Calculated properties

ErCu(TeO3)2Cl (space group P21/c) was studied in r²SCAN, where its ΔE_f equals -1.74 eV per atom. Within r²SCAN, Ag₃Au₂In₂ (space group No. 12) is found to have a ΔE_f of -0.10 eV per atom. CsGaCrF₆ (space group No. 74) was studied in r²SCAN+U, where its ΔE_f equals -2.94 eV per atom. Within r²SCAN, UFe₂Si₂ (space group No. 139) is found to have a ΔE_f of -0.42 eV per atom. Within r²SCAN+rVV10, Ag₄AuBr₅ (space group No. 160) is found to have a ΔE_f of -0.24 eV per atom. GaCrSbO₆ (space group No. 102) was studied in r²SCAN+U, where its ΔE_f equals -1.93 eV per atom. TaMo₉ (space group No. 11) was studied in r²SCAN, where its ΔE_f equals -0.06 eV per atom. Within r²SCAN+rVV10, K2ErYTe4 (space group P2/m) is found to have a ΔE_f of -1.65 eV per atom. Ac₂MgSnO₆ (space group No. 14) was studied in r²SCAN, where its ΔE_f equals -3.07 eV per atom. TiNbSn (space group No. 63) was studied in r²SCAN, where its ΔE_f equals -0.32 eV per atom. KEuGeS₄ (space group No. 4) was studied in r²SCAN+rVV10, where its ΔE_f equals -1.31 eV per atom. Within r²SCAN, Zr₂TiZn (space group No. 123) is found to have a ΔE_f of -0.11 eV per atom.